DFT results

- Sm2CrMoO8 in I-4m2: PBEsol (remark: doubtful: the cell and its end members may not have kept one structure) ΔH_mix relative to SmCrO₄ (I41/amd) and SmMoO₄ (I41/amd) -7.679 meV/atom